Calculated properties

## C7Nb3Ta4 in R3m, -2% biaxial strain in the (0001) plane
GGA-PBEsol results
unit-cell parameter a: 3.081 Å
unit cell dimension c: 54.69 Å
mass per unit volume: 12.04 g/cc
average nearest-neighbor distance: 2.200 Å
minimum first-shell distance around Ta: 2.194 Å
d_max from Ta to its first coordination shell: 2.206 Å

## C2NbSi in P3m1
GGA-PBEsol results
unit-cell parameter a: 3.204 Å
unit cell dimension c: 21.73 Å
mass per unit volume: 4.985 g/cc
average nearest-neighbor distance: 1.963 Å
minimum first-shell distance around C: 1.893 Å
d_max from C to its first coordination shell: 2.163 Å

## LiNaO in P4/nmm, -2.4% biaxial strain in the (001) plane
GGA-PBEsol results
unit-cell parameter a: 3.283 Å
unit cell dimension c: 5.438 Å
mass per unit volume: 2.602 g/cc
average nearest-neighbor distance: 2.116 Å
minimum first-shell distance around Na: 2.399 Å
d_max from Na to its first coordination shell: 3.039 Å

## 2H-PbI2 in P-3m1, -1.2% biaxial strain in the (0001) plane
PBE+D3(BJ) results
unit-cell parameter a: 4.504 Å
unit cell dimension c: 7.056 Å
mass per unit volume: 6.176 g/cc
average nearest-neighbor distance: 3.232 Å
minimum first-shell distance around I: 3.232 Å
d_max from I to its first coordination shell: 3.232 Å
experimental value: unstrained PbI2 (2H, P-3m1): density = 6.16 g/cm³; unstrained PbI2 (P-3m1): a = 4.54 Å

## ordered Zr0.5Ti0.5S3, 2D form
GGA-PBEsol results
unit-cell parameter a: 3.487 Å
unit cell dimension b: 4.988 Å
average nearest-neighbor distance: 2.296 Å
height difference Δz between the highest and lowest atoms: 5.762 Å
minimum first-shell distance around Zr: 2.565 Å
d_max from Zr to its first coordination shell: 2.671 Å

## HfMoN4W2 in P-6m2, +1% uniaxial strain along [0001]
GGA-PBEsol results
unit-cell parameter a: 2.865 Å
unit cell dimension c: 11.67 Å
mass per unit volume: 13.98 g/cc
average nearest-neighbor distance: 2.173 Å
minimum first-shell distance around Hf: 2.276 Å
d_max from Hf to its first coordination shell: 2.276 Å

## Ba4Cr6MoO16 in Fmm2
PBE+U results
unit-cell parameter a: 14.21 Å
unit cell dimension b: 14.24 Å
unit cell dimension c: 10.41 Å

## Ba2BiNbO6 in P4/mmm
GGA-PBEsol results
unit-cell parameter a: 4.276 Å
unit cell dimension c: 8.536 Å
mass per unit volume: 7.155 g/cc
average nearest-neighbor distance: 2.244 Å

## Sc2SnTe4, 2D form
GGA-PBE results
unit-cell parameter a: 4.256 Å
average nearest-neighbor distance: 2.971 Å
height difference Δz between the highest and lowest atoms: 10.68 Å

## Al5CuNiPt2 in P3m1, -1.5% uniaxial strain along [0001]
GGA-PBEsol results
unit-cell parameter a: 4.079 Å
unit cell dimension c: 10.10 Å
mass per unit volume: 7.388 g/cc
average nearest-neighbor distance: 2.458 Å
minimum first-shell distance around Ni: 2.380 Å
d_max from Ni to its first coordination shell: 2.905 Å

## TaNiAl2 in I-4m2, +3% uniaxial strain along [110]
DFT-LDA results
unit-cell parameter a: 3.803 Å
unit cell dimension c: 7.835 Å
mass per unit volume: 8.607 g/cc
average nearest-neighbor distance: 2.653 Å
minimum first-shell distance around Ni: 2.653 Å
d_max from Ni to its first coordination shell: 2.730 Å

## MgMn5S3Se3 in P3m1
GGA-PBE results
unit-cell parameter a: 4.112 Å
unit cell dimension c: 19.93 Å
mass per unit volume: 3.595 g/cc
average nearest-neighbor distance: 2.481 Å
minimum first-shell distance around Mn: 2.411 Å
d_max from Mn to its first coordination shell: 2.582 Å

## CdZnSn2O6 in R3, -1% biaxial strain in the (0001) plane
GGA-PBE results
unit-cell parameter a: 5.424 Å
unit cell dimension c: 14.84 Å
mass per unit volume: 6.737 g/cc
average nearest-neighbor distance: 2.080 Å
minimum first-shell distance around Cd: 2.224 Å
d_max from Cd to its first coordination shell: 2.487 Å

## rock-salt zirconium carbide in Fm-3m
GGA-PBE results
unit-cell parameter a: 4.710 Å
mass per unit volume: 6.561 g/cc
average nearest-neighbor distance: 2.355 Å
experimental value: a = 4.698 Å (B1 (NaCl), MC_x), density = 6.46 g/cm³ (fcc)

## Ag2CuSn in Pmm2, -1% biaxial strain in the (001) plane
GGA-PBE results
unit-cell parameter a: 4.671 Å
unit cell dimension b: 5.927 Å
unit cell dimension c: 5.135 Å
mass per unit volume: 9.297 g/cc
average nearest-neighbor distance: 2.873 Å
minimum first-shell distance around Cu: 2.865 Å

## Cd2HgSeTe2 in P3m1
r²SCAN results
unit-cell parameter a: 4.562 Å
unit cell dimension c: 11.10 Å
mass per unit volume: 6.306 g/cc
average nearest-neighbor distance: 2.750 Å
minimum first-shell distance around Te: 2.817 Å
d_max from Te to its first coordination shell: 2.841 Å